Cs2Zn3Se4 in Ibam (temperature: 300) was studied in Boltzmann equation in r²SCAN, where its mean lattice thermal conductivity at 300 K by the Boltzmann equation in r2SCAN equals 1.12 W/(m K), its lattice thermal conductivity in its worst direction at 300 K by the Boltzmann equation in r2SCAN equals 0.81 W/(m K), its ratio of the best direction's lattice thermal conductivity to the worst's at 300 K by the Boltzmann equation in r2SCAN equals 1.61, its mean width of the phonons, as a share of their frequency, at 300 K by the Boltzmann equation in r2SCAN equals 2.40 % and its share of the lattice thermal conductivity that is tunnelling between modes at 300 K by the Boltzmann equation in r2SCAN equals 12.00 %.
Within Boltzmann equation in r²SCAN, CuAu<sub>2</sub>TaTe<sub>4</sub> in P-42m (temperature: 300) is found to have a mean lattice thermal conductivity at 300 K by the Boltzmann equation in r2SCAN of 2.22 W/(m K), a lattice thermal conductivity in its worst direction at 300 K by the Boltzmann equation in r2SCAN of 2.16 W/(m K), a ratio of the best direction's lattice thermal conductivity to the worst's at 300 K by the Boltzmann equation in r2SCAN of 1.08, a mean width of the phonons, as a share of their frequency, at 300 K by the Boltzmann equation in r2SCAN of 2.84 % and a share of the lattice thermal conductivity that is tunnelling between modes at 300 K by the Boltzmann equation in r2SCAN of 1.60 %.